Simulation summary

Crystal, System, Theory, Share of Ge p at the bottom of a free layer's empty states [%], Share of Se s at the bottom of a free layer's empty states [%], Share of Se p at the bottom of a free layer's empty states [%]
beta-GeSe2, orbitals: Ge Se, r2SCAN+rVV10, 12, 5, 50